Formula	Symmetry	System	Functional	Remark	Surface energy [J/m²]
rhombohedral Mg2InTaO6 (0001)	No. 146	-	DFT-r2SCAN	may be polar	1.38
tetragonal MoRh6Sn (111)	No. 123	-	DFT-r2SCAN	-	2.30
orthorhombic LaGaTe2 (001)	No. 26	-	DFT-r2SCAN	-	0.49
hexagonal ZnZr4N3 (0001)	No. 194	-	DFT-r2SCAN	-	1.69
Li12Cd6In	R-3	(0001) surface	DFT-r2SCAN	-	0.61
SrRuO3	Pnma	(111) surface	DFT-r2SCAN	-	1.42
tetragonal Ag2MgGeTe4 (101)	No. 121	-	r2SCAN+rVV10	-	0.41
hexagonal LaCuSi (11-24)	No. 194	-	DFT-r2SCAN	-	1.18
monoclinic ordered CdSnSb0.5As1.5 (40-1)	No. 5	-	r2SCAN+rVV10	-	0.65
K3Au5Pb	Imma	(001) surface	DFT-r2SCAN	-	0.43
orthorhombic Li3Sr2Ge5 (031)	No. 72	-	DFT-r2SCAN	-	0.62
orthorhombic ScRh4Si2 (210)	No. 62	-	DFT-r2SCAN	-	1.99